First-principles data

Within HSE06-D3(BJ)//r2SCAN+rVV10, the reaction N-SiH2I* + H → N-SiH2* + HI (ligand's removal by a hydrogen atom; following N-H* + SiH2I2 → N-SiH2I* + HI; the grafted Si is bonded to one NH of the surface) on β-Si3N4(0001) with 6.0 NH2 and 6.0 NH per nm² (1.50 nm² cell) (remark: not checked against measurements; the saddle may be that of another motion) is found to have an activation barrier (from the adsorbed state) of 0.15 eV, a transition-state energy (relative to the separated reactants) of 0.09 eV, a reverse barrier (from the adsorbed products) of 0.04 eV and an overall barrier (largest rise from any state to a later one, desorption included) of 0.47 eV.